Simulation summary

Formula & Method & E_b(NF₃) [kJ/mol] & Volumetric mass density [g/cm3] & LCD [Å] & Largest free sphere diameter [Å] \\
\hline
Mg₂(difluoro-1,4-benzenedicarboxylate)(1,4-benzenedicarboxylate)(1,4-diazabicyclo[2.2.2]octane) & r2SCAN-D4 & 20.9 & 0.743 & 9.09 & 7.3 \\